{"formula": "Al1 Co2 Ni1 Pt2", "sg": "P4mm, no. 99", "case": "(110) surface, 7.6-Å-thick slab", "xc": "DFT-LDA", "remark": "doubtful", "spin polarisation near the Fermi level [%]": -49.35}
{"formula": "alpha-Ta2C", "sg": "P-3m1", "case": "Re substituting for Ta, 1 in 18", "xc": "r²SCAN+D3(BJ)-ATM", "substitution energy [eV]": 1.36}
{"formula": "O4 Ru1 Ta1", "sg": "I41md, no. 109", "xc": "HSE06 hybrid DFT", "remark": "doubtful: it includes the strain energy of another functional's geometry", "energy of formation [eV per atom]": -2.13}
{"formula": "Br7 Mn2 Rb3", "sg": "I4/mmm, no. 139", "case": "(100) surface, 7.9-Å-thick slab", "xc": "HLE16", "remark": "not the ground state", "net moment [μB per atom]": 0.83}
{"formula": "Pb2 Pt1", "sg": "I4/mcm, no. 140", "case": "(100) surface, 13.9-Å-thick slab", "xc": "DFT (PBEsol)", "density of states within about 0.2 eV of the Fermi level [states/eV per atom]": 0.515}
{"formula": "Ir1 Mn1 Pt2", "sg": "P4/mmm, no. 123", "case": "neutral Mn-on-Pt antisite (MnPt), 32-atom simulation cell", "xc": "HSE12s", "density of states within about 0.4 eV of the Fermi level [states/eV per atom]": 0.524, "spin polarisation near the Fermi level [%]": 5.41, "net spin moment of the cell [μB]": 2.848, "largest spin moment on one atom [μB]": 4.463}
{"formula": "Au4 Ni1 Zn3", "sg": "P4/mmm, no. 123", "case": "neutral vacant Au site (VAu) (next to 6 Au, 4 Ni and 4 Zn), 32-atom simulation cell", "xc": "r2SCAN meta-GGA", "mean outward shift of the defect site's first shell of neighbours [Å]": -0.090, "largest shift of a host atom [Å]": 0.200}
{"formula": "Al1 Ni4 Zn1", "sg": "C2/m, no. 12", "case": "(100) surface, 7.6-Å-thick slab", "xc": "PBEsol+DMFT", "largest lasting moment of a d shell in the paramagnet [μB]": 0.220, "largest instantaneous moment of a d shell [μB]": 0.997, "mass enhancement of the quasiparticles": 1.782}
{"formula": "Ag2 Be1 Se4 Sn1", "sg": "I-4, no. 82", "xc": "r²SCAN+rVV10", "hole mass (harmonic mean over directions) [m_e]": 0.337}
{"formula": "Cl1 Cs1 F2", "sg": "Pnnm, no. 58", "xc": "GW (G0W0@r²SCAN)", "theoretical widest gap near the Fermi level [eV]": 8.374, "theoretical gap between filled and empty levels [eV]": 8.374}
{"formula": "Cu2 Ni2 Ru1", "sg": "R-3m, no. 166", "case": "(11-20) surface, 5.1-Å-thick slab", "xc": "DFT (PBEsol)", "density of states within about 0.2 eV of the Fermi level [states/eV per atom]": 1.396}
{"formula": "ordered Zr0.5Ti0.5Se2", "sg": "P2/m, no. 10", "case": "substitutional Ge impurity at the Se site (GeSe) (next to 2 Ti and 1 Zr), 1 out of 16", "xc": "r²SCAN+D3(BJ)", "density of states within about 0.4 eV of the Fermi level [states/eV per atom]": 0.334}
{"formula": "Al1 Ir1 Rh1 Zn1", "sg": "F-43m, no. 216", "case": "substitutional Pt impurity at the Rh site (PtRh), 1 out of 8", "xc": "HSE06 hybrid DFT", "remark": "doubtful", "substitution energy [eV]": -0.16}
{"formula": "C1 Mo2 N1 Ru2", "sg": "Pm, no. 6", "case": "neutral vacant Ru site (VRu) (next to 1 C and 2 N), pure-element reservoirs, 36-atom supercell", "xc": "HSE06 hybrid DFT", "remark": "doubtful: it includes the strain energy of another functional's geometry", "defect formation energy [eV]": 1.41}
{"formula": "ordered Cd0.6Hg0.4S0.6Se0.4", "sg": "C2, no. 5", "xc": "DFT (PBEsol)", "lowest optical phonon at the zone centre (negative if imaginary) [cm⁻¹]": 31.57}
{"formula": "Cu1 O4 S1", "case": "neutral vacant O site (VO) (2-fold site) in a sheet, 24-atom simulation cell", "xc": "DFT (PBEsol)", "remark": "doubtful", "work function [eV]": 6.91}
{"formula": "Rh2 Y1 Zn4", "sg": "P42/mnm, no. 136", "case": "(100) surface, 14.7-Å-thick slab", "xc": "HSE06 hybrid DFT", "theoretical band gap [eV]": 0.00}
{"formula": "CuAu-ordered CuInS2", "sg": "P-4m2, no. 115", "case": "substitutional Ge impurity at the S site (GeS), 1 out of 16", "xc": "MS0", "remark": "doubtful: it includes the strain energy of another functional's geometry", "substitution energy [eV]": 2.31}
{"formula": "Ca2 F8 Rh1", "sg": "C2/m, no. 12", "case": "(001) surface, 8.5-Å-thick slab", "xc": "DFT (PBEsol)", "net moment [μB per atom]": 0.09}
{"formula": "As1 Ni2 Sn1", "sg": "Pmmn, no. 59", "xc": "N12", "density of states within about 0.4 eV of the Fermi level [states/eV per atom]": 0.499}
{"formula": "PbSnSSe", "sg": "R3m", "case": "(11-20) surface, 10.5 Å film", "xc": "r²SCAN+rVV10", "remark": "doubtful: the cells may differ in a second way, such as a distortion that only some of them made, so their differences needn't come from the stated change", "electron affinity [eV]": 3.80}
{"formula": "WMo3Se7Te", "sg": "Pm", "case": "neutral Se-on-Mo antisite (next to 4 Se and 2 Te), 24-atom cell", "xc": "GFN1-xTB (tight binding)", "remark": "doubtful: it relaxed to a cell whose proportions differ from the given one's by over 8%", "theoretical gap between filled and empty levels [eV]": 0.000}
{"formula": "Cu2 Te3 Zr1", "sg": "C2/m, no. 12", "case": "substitutional P impurity at the Te site (PTe) (next to 2 Cu and 2 Zr), 1 out of 12", "xc": "DFT-LDA", "remark": "doubtful: it includes the strain energy of another functional's geometry", "substitution energy [eV]": 0.51}
{"formula": "ordered Rb0.5K0.5Br0.5I0.5", "sg": "P4/mmm, no. 123", "case": "(110) surface, 6.9-Å-thick slab", "xc": "DFT (PBEsol)", "theoretical smallest direct gap [eV]": 4.130}
{"formula": "Zr2VSe6", "sg": "R-3", "xc": "rev-vdW-DF2", "energy of formation [eV per atom]": -1.10}
{"formula": "Ag3 As1 Se4", "sg": "P-43m, no. 215", "case": "substitutional Ge impurity at the As site (GeAs), 1 out of 4", "xc": "optB86b-vdW", "remark": "doubtful: it includes the strain energy of another functional's geometry", "substitution energy [eV]": -0.89}
{"formula": "Cd1 Se3 Sn5 Te3", "sg": "P1, no. 1", "xc": "DFT (PBEsol)", "volume [Å³ per atom]": 28.2}
{"formula": "As2 Sc3", "sg": "Pnma, no. 62", "case": "neutral vacant Sc site (VSc) (site 1 of 3), 40-atom supercell, As-rich conditions", "xc": "DFT (PBEsol)", "defect formation energy [eV]": 0.73}
{"formula": "CmPt2", "sg": "Fd-3m, no. 227", "xc": "PBEsol+SOC", "density of states within about 0.4 eV of the Fermi level [states/eV per atom]": 0.620, "largest spin moment on one atom [μB]": 6.397, "largest orbital moment on one atom, in size [μB]": 0.135}
{"formula": "SnHfSi2O7", "sg": "C2", "xc": "PBE0", "theoretical widest gap near the Fermi level [eV]": 4.870, "theoretical gap between filled and empty levels [eV]": 4.870}
{"formula": "Ag1 P1 Sr1", "sg": "P63/mmc, no. 194", "case": "(11-20) surface, 6.5-Å-thick slab", "xc": "HSE06 hybrid DFT", "electron affinity [eV]": 3.63}
{"formula": "Mg1 O8 Sn7", "sg": "Amm2, no. 38", "case": "isolated sheet, 2-layer slab", "xc": "SevenNet-0+D3(BJ) (machine-learned potential)", "cleavage energy [J/m²]": 0.41}